DFT results

Calculations on YAg3F6 in #167 with DFT (r2SCAN) yield an electron density of states mass of 0.71 m_e, an effective density of conduction states at 300 K of 1.5e+19 per cm³, a distance to the next conduction band of 2.18 eV, a hole mass of 6.2 m_e, a hole density of states mass of 18 m_e and an effective density of valence states at 300 K of 1.9e+21 per cm³.

Calculations on ZnHfO3 in #167 with DFT (r2SCAN) yield an electron density of states mass of 0.41 m_e, an effective density of conduction states at 300 K of 6.7e+18 per cm³, a distance to the next conduction band of 1.35 eV, a hole mass of 1.4 m_e, a hole density of states mass of 4.1 m_e and an effective density of valence states at 300 K of 2e+20 per cm³.

Calculations on BaAgMgCl6 in #5 with r2SCAN+rVV10 yield an electron density of states mass of 7.8 m_e, an effective density of conduction states at 300 K of 5.5e+20 per cm³, a distance to the next conduction band of its spin of 4.68 eV, a hole mass of 5.2 m_e, a hole density of states mass of 5.0 m_e and an effective density of valence states at 300 K of 2.8e+20 per cm³.

Calculations on RbCa2Ta3O10 in P4/mmm with DFT (r2SCAN) yield an electron density of states mass of 0.88 m_e, an effective density of conduction states at 300 K of 2.1e+19 per cm³, a distance to the next conduction band of 0.25 eV, a hole mass of 3.4 m_e, a hole density of states mass of 9.7 m_e and an effective density of valence states at 300 K of 7.6e+20 per cm³.

Calculations on Mn3(SeO3)3·H2O in P-1 with r2SCAN+U yield an electron density of states mass of 10 m_e, an effective density of conduction states at 300 K of 8.4e+20 per cm³, a distance to the next conduction band of its spin of 0.00 eV, a hole mass of 2.6 m_e, a hole density of states mass of 3.5 m_e and an effective density of valence states at 300 K of 1.6e+20 per cm³.

Calculations on ordered Cs0.75Na0.25Ge in #63 with DFT (r2SCAN) yield an electron density of states mass of 0.44 m_e, an effective density of conduction states at 300 K of 7.4e+18 per cm³, a distance to the next conduction band of 0.60 eV, a hole mass of 2.2 m_e, a hole density of states mass of 5.9 m_e and an effective density of valence states at 300 K of 3.6e+20 per cm³.

Calculations on C2H8Ag2ClN5O3S2 in #2 with r2SCAN+rVV10 yield an electron density of states mass of 12 m_e, an effective density of conduction states at 300 K of 1e+21 per cm³, a distance to the next conduction band of 0.05 eV, a hole mass of 3.4 m_e, a hole density of states mass of 3.6 m_e and an effective density of valence states at 300 K of 1.7e+20 per cm³.

With r2SCAN+rVV10, we obtain for Cu(NH3)5F2·NH3 in #4 an electron density of states mass of 25 m_e, an effective density of conduction states at 300 K of 3.2e+21 per cm³, a distance to the next conduction band of its spin of 1.68 eV, a hole mass of 46 m_e, a hole density of states mass of 16 m_e and an effective density of valence states at 300 K of 1.6e+21 per cm³.

Calculations on C9H8BrN3O in #2 with r2SCAN+rVV10 yield an electron density of states mass of 8.0 m_e, an effective density of conduction states at 300 K of 5.7e+20 per cm³, a distance to the next conduction band of 0.02 eV, a hole mass of 17 m_e, a hole density of states mass of 13 m_e and an effective density of valence states at 300 K of 1.1e+21 per cm³.

With r2SCAN+rVV10, we obtain for ordered Sr0.75Ca0.25S in #123 an electron density of states mass of 0.96 m_e, an effective density of conduction states at 300 K of 2.4e+19 per cm³, a distance to the next conduction band of 0.00 eV, a hole mass of 0.93 m_e, a hole density of states mass of 1.9 m_e and an effective density of valence states at 300 K of 6.8e+19 per cm³.

Calculations on Na2BCl5 in #8 with r2SCAN+rVV10 yield an electron density of states mass of 11 m_e, an effective density of conduction states at 300 K of 9.8e+20 per cm³, a distance to the next conduction band of 1.15 eV, a hole mass of 11 m_e, a hole density of states mass of 13 m_e and an effective density of valence states at 300 K of 1.2e+21 per cm³.

With r2SCAN+rVV10, we obtain for SrCdAsI in R-3m an electron density of states mass of 0.41 m_e, an effective density of conduction states at 300 K of 6.5e+18 per cm³, a distance to the next conduction band of 0.42 eV, a hole mass of 0.87 m_e, a hole density of states mass of 1.9 m_e and an effective density of valence states at 300 K of 6.6e+19 per cm³.